Simulation summary

* trigonal Ti2SiSe2 in P-3m1: r2SCAN total magnetic moment per atom 0.0 μB/atom
* MgZn7O8 in Cm: r2SCAN total magnetic moment per atom 0.0 μB/atom
* monoclinic Mo-Pt compound Mo2Pt in C2/m: r2SCAN total magnetic moment per atom 0.0 μB/atom
* orthorhombic La3AuN (lanthanum gold nitride) in Pnma: r2SCAN total magnetic moment per atom 0.0 μB/atom
* orthorhombic ordered Sn0.5Ge0.5Te in Pmc2_1: r²SCAN+rVV10 total magnetic moment per atom 0.0 μB/atom
* Nb3Re2Sb2 in I4/mmm: r2SCAN total magnetic moment per atom 0.0 μB/atom
* cubic Y-Mn-Co compound YMn26Co27 in Pm-3m: r2SCAN total magnetic moment per atom 2.0 μB/atom
* orthorhombic BaSc2Se4 (barium scandium selenide) in Pnma: r2SCAN total magnetic moment per atom 0.0 μB/atom
* orthorhombic SrCe2O4 (strontium cerium oxide) in Cmcm: r2SCAN (remark: the magnetic order is undecided) total magnetic moment per atom 0.3 μB/atom
* InSbO2S in Pnma: HSE06+D3 total magnetic moment per atom 0.0 μB/atom
* monoclinic NaInSn2Se2S4 in C2/m: r²SCAN+rVV10 total magnetic moment per atom 0.0 μB/atom
* Ti3Al7Si2 in Immm: r2SCAN total magnetic moment per atom 0.0 μB/atom
* orthorhombic Pd-Au compound PdAu2 in Immm: r2SCAN total magnetic moment per atom 0.0 μB/atom
* monoclinic MgAl3GeAsTe2 in P2_1: HSE06 total magnetic moment per atom 0.0 μB/atom
* rhombohedral Lu2S3 (lutetium sulfide) in R-3m: rev-vdW-DF2 total magnetic moment per atom 0.0 μB/atom
* Cs3InNb4W4O24 in P1: r²SCAN+U total magnetic moment per atom 0.0 μB/atom
* tetragonal Cu3SbTe4 in I-42m: r²SCAN+rVV10 total magnetic moment per atom 0.0 μB/atom
* monoclinic K2PdSi5S12 in C2/m: r2SCAN total magnetic moment per atom 0.0 μB/atom
* tetragonal Mg2PdTe2 (magnesium palladium telluride) in I-42d: r²SCAN+rVV10 total magnetic moment per atom 0.0 μB/atom
* body-centered cubic Ta: r2SCAN total magnetic moment per atom 0.0 μB/atom
* triclinic SrYMgTaO6 in P-1: r2SCAN total magnetic moment per atom 0.0 μB/atom
* tetragonal Nb2N3 (niobium nitride) in P-4m2: r2SCAN total magnetic moment per atom 0.0 μB/atom
* tetragonal Ir4CuB3 (iridium copper boride) in I4/mcm: PBEsol total magnetic moment per atom 0.0 μB/atom
* monoclinic CsTlTe2 (cesium thallium telluride) in C2/c: r²SCAN+rVV10 total magnetic moment per atom 0.0 μB/atom
* Be2Si3CN4 in Cmc21: HSE06 total magnetic moment per atom 0.0 μB/atom
* rhombohedral Be4BO4N in R3m: HSEsol total magnetic moment per atom 0.0 μB/atom
* ScSb3Te6 in R-3m: r²SCAN+rVV10 total magnetic moment per atom 0.0 μB/atom
* Sb7O6F3 in R3m: r²SCAN+rVV10 total magnetic moment per atom 0.0 μB/atom
* hexagonal Co-Ni-Sn compound Co2NiSn3 in P6/mmm: r2SCAN total magnetic moment per atom 0.0 μB/atom
* Tl8Ru8O27 in C2: r²SCAN+U total magnetic moment per atom 0.0 μB/atom
* monoclinic Pt15TcS16 (platinum technetium sulfide) in C2/m: r2SCAN (remark: the magnetic order is undecided) total magnetic moment per atom 0.1 μB/atom
* orthorhombic KCuHfSe3 (potassium copper hafnium selenide) in Cmcm: HSE06 total magnetic moment per atom 0.0 μB/atom